AlGaPSb (R3m), point defect Sn_Al, 1 in 7 by PBEsol+D3(BJ) (remark: doubtful: it includes the strain energy of another functional's geometry) => substitution energy E_sub 0.96 eV